Computed values

When an O atom (bonded to 3 In and 1 Ga; 3.32 Å from the defect) at an O vacancy (charge 0; the missing O was bonded to 3 In; nearest metals In at 1.5 Å, In at 2.3 Å, In at 2.8 Å, In at 3.8 Å and In at 3.9 Å) in amorphous oxide with a metal composition of In:Ga:Zn = 4:1:1 is calculated with LAK on r2SCAN geometries (remark: such values missed their lab check; a learned potential made the glass; includes a lasting rearrangement of the glass), the electric quadrupole coupling constant C_Q of the O-17 nucleus is -2.91 MHz.
We ran CCSD(T)//ωB97X-D3(BJ) on the gas-phase dissociative ionization e⁻ + LaCl2(OEt) → LaCl2 + OEt⁺ (rearranged) + 2 e⁻ (remark: not checked against measurements) and found that its E_th (thermochemical, 0 K) is 11.40 eV.